DFT results

BiO4Te in Cc, neutral antisite Te on the Bi sublattice (8-fold site), 24-atom cell, from the pure elements | MS0 (remark: doubtful: it includes the strain energy of another functional's geometry) | defect formation enthalpy ΔH_f: 2.28 eV
GeSn in P63mc | DFT (r2SCAN) | near-Fermi-level density of states (DOS, window half-width ≈ 0.2 eV): 0.016 states/eV per atom
pseudobrookite-type O5Sc2Ti | DFT (r2SCAN) | m_e*: 3.48 m_0
CdO6Sn2Zn in R3 | MACE-MPA-0 (machine-learned potential) | mean atomic volume: 12.3 Å³/atom
Al2SeTeZr2 in P4mm | DFT (PBEsol) | mean atomic volume: 21.3 Å³/atom
Ga3Ge2Mg3Pt in P-62m, As incorporated on the Ge sublattice, 8.33% As | DFT (r2SCAN) (remark: doubtful) | near-Fermi-level density of states (DOS, window half-width ≈ 0.4 eV): 0.185 states/eV per atom
zinc blende lithium chloride, Pb incorporated on the Li sublattice, 1 in 27 | r2SCAN+rVV10 | energy of substitution: 4.98 eV
Cd2Mg2S3Se in P3m1, Cl incorporated on the S sublattice (site 2 of 3), 1 in 12 | PET-OMat-S (machine-learned potential) | energy of substitution: 0.18 eV
IrMgSc2, (110)-cut slab, about 9 Å thick (on the ordered crystal's own axes), with Co for the outermost Ir | mBEEF | near-Fermi-level density of states (DOS, window half-width ≈ 0.2 eV): 0.803 states/eV per atom
Al2Co3Ga2(0001) surface in R-3m, 19.2 Å film | DFT (r2SCAN) | surface energy: 1.54 J m-2
AgIn4Zr5 in P4/mmm, Hg incorporated on the In sublattice (site 1 of 2), 1 in 16 | SOGGA11 (remark: doubtful: it includes the strain energy of another functional's geometry) | energy of substitution: 0.01 eV
GeLaNi2Sb in P4/nmm | DFT (r2SCAN) | ΔE_f: -0.76 eV/atom
WAl5 in P6322, Zn substituting for Al (site 1 of 3), 1 in 40 | HSE12s | near-Fermi-level density of states (DOS, window half-width ≈ 0.4 eV): 0.143 states/eV per atom
Bi3In3Zr10 in P-62m, neutral antisite Zr on the Bi sublattice, 32-atom cell | DFT (PBEsol) | near-Fermi-level density of states (DOS, window half-width ≈ 0.4 eV): 0.773 states/eV per atom
Ni2CuIn2 in P3m1, (11-20) surface, 8.4 Å film | TASK | work function: 4.15 eV
WMo3S2Se6 in Pm, neutral Mo vacancy (site 3 of 3), 24-atom cell, from the pure elements | PET-OMat-S (machine-learned potential) (remark: doubtful: it includes the strain energy of another functional's geometry) | defect formation enthalpy ΔH_f: 5.45 eV
Ge3Hf4Mo(101) surface in I4/mcm, 9.3 Å film | HSEsol | computed electronic band gap: 0.00 eV
Ag2SiTe3(010) surface in Cmc21, 11.4 Å film | WC | VBM depth below vacuum: 4.98 eV
Br6Cu2Mo in R-3, 2D form, 1 layer | HSE06+D3(BJ) (remark: doubtful) | E_vac − E_CBM: 6.22 eV
AgAl2Cu4Ni in R3m, neutral antisite Al on the Cu sublattice (next to 3 Ag, 6 Al, 2 Cu and 3 Ni), 32-atom cell | DFT (r2SCAN) | near-Fermi-level density of states (DOS, window half-width ≈ 0.4 eV): 0.295 states/eV per atom
LaZrNO2 in Pnma, neutral O interstitial, 40-atom cell, from the pure elements | DFT (r2SCAN) | defect formation enthalpy ΔH_f: -1.13 eV
MgRhPdZn in F-43m | DFT (r2SCAN) | computed electronic band gap: 0.00 eV
GaHfMgRh in F-43m, neutral vacancy on the Ga sublattice, 32-atom cell, from the pure elements | hybrid DFT (HSE06) (remark: doubtful: it includes the strain energy of another functional's geometry) | defect formation enthalpy ΔH_f: 1.08 eV
AgBr3 in R-3m | hybrid DFT (HSE06) | ΔE_f: -0.29 eV/atom
AuCo2Sc4(0001) surface in R-3m, 14.2 Å film | r2SCAN+rVV10 | near-Fermi-level density of states (DOS, window half-width ≈ 0.2 eV): 0.602 states/eV per atom
BrI3K2Te in Fmm2 | DFT (r2SCAN) | S-wave velocity of the polycrystalline material: 1.140 km/s | Θ_D (elastic): 108.4 K
orthorhombic magnesium metasilicate perovskite, C incorporated on the O sublattice (4-fold site), 1 in 24 | PBEsol+SOC | total magnetic moment per cell: 2 Bohr magnetons | maximum local spin moment: 0.775 Bohr magnetons | maximum absolute local orbital moment: 0.000 Bohr magnetons
AgBrH3N in P21/m, P incorporated on the N sublattice, 1 in 12 | r2SCAN+D3(BJ) | energy of substitution: 1.45 eV
CoPPd(100) surface in P4/nmm, 5.3 Å film | MACE-MPA-0 (machine-learned potential) | surface energy: 1.56 J m-2
GeSi3VW in Amm2, Hf incorporated on the W sublattice, 1 in 6 | DFT (PBEsol) | energy of substitution: 0.23 eV
Pt4Ni5 in I4/mmm, (100) surface, 3.9 Å film | DFT (r2SCAN) | work function: 4.64 eV
SrCaAg in P-1 | DFT (r2SCAN) | near-Fermi-level density of states (DOS, window half-width ≈ 0.4 eV): 0.772 states/eV per atom